Q: What does r2SCAN give for monoclinic Cr<sub>2</sub>Cu<sub>2</sub>SbS<sub>6</sub> [C2/m, no. 12]?
A: The magnetic moment is 0.45 Bohr magnetons per atom.

Q: What does PBEsol give for the (11-20) face of rhombohedral NiCu<sub>3</sub>Al [R3m, no. 160] (5.2 Å thick film)?
A: The magnetic moment is 0.08 Bohr magnetons per atom.

Q: What does r2SCAN give for tetragonal Rh<sub>8</sub>Co [I4/mmm, no. 139] (remark: not the ground state)?
A: The magnetic moment is 0.23 Bohr magnetons per atom.

Q: What does HSE06 give for the (100) face of paramontroseite VO<sub>2</sub> (18.5 Å thick film)?
A: The magnetic moment is 0.33 Bohr magnetons per atom.

Q: What does HSE06 give for a thin (110)-oriented layer of Cs<sub>2</sub>NaTiCl<sub>6</sub> (~11 Å thick, outermost Cl replaced by I)?
A: The magnetic moment is 0.10 Bohr magnetons per atom.

Q: What does HSE06 give for the (10-11) face of rhombohedral CoCu [R-3m, no. 166] (8.5 Å thick film) (remark: doubtful: the cells may be in different spin or electronic states, so their differences needn't come from the stated change)?
A: The magnetic moment is 0.97 Bohr magnetons per atom.

Task: estimate the OFR2 result for rhombohedral HoTlS<sub>2</sub> [R-3m, no. 166] (remark: not the ground state).
Answer: magnetic moment 1.00 Bohr magnetons per atom

Task: estimate the PBEsol result for monoclinic Ba<sub>3</sub>Zn<sub>2</sub>NiO<sub>6</sub> [C2, no. 5].
Answer: magnetic moment 0.17 Bohr magnetons per atom